{"formula": "BaLa2Zn3", "sg": "P4/mmm, no. 123", "case": "neutral Zn vacancy (14-fold site), 24-atom supercell, referenced to the pure elements", "xc": "r2SCAN+SOC", "remark": "doubtful: it includes the strain energy of another functional's geometry", "formation enthalpy [eV]": 1.19}
{"formula": "La2Rh4Ga3Al", "sg": "P-4m2", "case": "neutral Al-on-Rh antisite (site 1 of 3), 30-atom cell, from the pure elements", "xc": "r2SCAN meta-GGA", "formation enthalpy [eV]": 1.26}
{"formula": "Hf2ZrNi4Si4", "sg": "C2/m, no. 12", "case": "neutral Si vacancy (6-fold site), 33-atom supercell, referenced to the pure elements", "xc": "HSE06 hybrid DFT", "remark": "doubtful: it includes the strain energy of another functional's geometry", "formation enthalpy [eV]": 3.67}
{"formula": "Sc3Ru2Ni", "sg": "P4/mmm, no. 123", "case": "neutral Sc on the Ru site, 24-atom supercell, referenced to the pure elements", "xc": "r2SCAN meta-GGA", "formation enthalpy [eV]": 1.92}
{"formula": "Hf3WAl8", "sg": "Cm, no. 8", "case": "neutral Hf on the Al site (site 1 of 4), 36-atom supercell, referenced to the pure elements", "xc": "r2SCAN meta-GGA", "formation enthalpy [eV]": 1.26}
{"formula": "Pt4NiCu11", "sg": "Fmmm, no. 69", "case": "neutral Cu vacancy (site 4 of 5), 32-atom supercell, referenced to the pure elements", "xc": "r2SCAN+SOC", "remark": "doubtful: it includes the strain energy of another functional's geometry", "formation enthalpy [eV]": 1.36}
{"formula": "Hf3TiSSe7", "sg": "P3m1, no. 156", "case": "neutral Se vacancy (site 2 of 7), 36-atom supercell, referenced to the pure elements", "xc": "r2SCAN+D3(BJ)", "formation enthalpy [eV]": 4.06}
{"formula": "Mn13Si3", "sg": "Pm-3m, no. 221", "case": "neutral Si on the Mn site (site 2 of 4), 32-atom simulation cell, Si-rich chemical potentials", "xc": "r2SCAN meta-GGA", "remark": "doubtful: it includes the strain energy of another functional's geometry", "formation enthalpy [eV]": -2.77}
{"formula": "Ti6Mo2SiC3", "sg": "C2, no. 5", "case": "neutral Si on the C site (next to 1 Mo and 5 Ti), 24-atom supercell, referenced to the pure elements", "xc": "DFT (PBEsol)", "formation enthalpy [eV]": 1.80}
{"formula": "MgZn5O6", "sg": "Pm, no. 6", "case": "neutral Zn vacancy (site 2 of 5), 24-atom supercell, referenced to the pure elements", "xc": "HSE06 hybrid DFT", "remark": "doubtful: it includes the strain energy of another functional's geometry", "formation enthalpy [eV]": 6.74}
{"formula": "BaSrGeO4", "sg": "P21/m, no. 11", "case": "neutral O interstitial, 28-atom supercell, referenced to the pure elements", "xc": "r2SCAN meta-GGA", "formation enthalpy [eV]": 0.78}
{"formula": "Sn4S5", "sg": "I4/m, no. 87", "case": "neutral H at an interstitial site, 36-atom simulation cell, S-rich chemical potentials", "xc": "HSE06 hybrid DFT", "remark": "doubtful: it includes the strain energy of another functional's geometry", "formation enthalpy [eV]": -0.18}